Fe10SmSi2 (#71)
functional: r2SCAN
remark: 4f moments left out
largest site-resolved magnetic moment: 2.86 Bohr magnetons
spontaneous magnetization: 1.67 T
absolute spin polarisation at the Fermi level: 37 %
FM stabilisation energy against the most favourable competing order: 177 meV per magnetic atom
experimental value: Fe10SmSi2 (ThMn12 type, I4/mmm): saturation moment per atom 1.18 μB (293 K)

Al2Mn5K3Ge2O18 (#12)
functional: r2SCAN+rVV10
remark: the magnetic order is undecided
largest site-resolved magnetic moment: 3.19 Bohr magnetons
spontaneous magnetization: 0.14 T
FM stabilisation energy against the most favourable competing order: -18 meV per magnetic atom

Ru2Cu2O5 (#5)
functional: r2SCAN
largest site-resolved magnetic moment: 0.81 Bohr magnetons
spontaneous magnetization: 0.01 T
absolute spin polarisation at the Fermi level: 18 %
FM stabilisation energy against the most favourable competing order: -46 meV per magnetic atom

Zn2MnAs2 (#137)
functional: r2SCAN
largest site-resolved magnetic moment: 3.98 Bohr magnetons
spontaneous magnetization: 0.00 T
FM stabilisation energy against the most favourable competing order: -175 meV per magnetic atom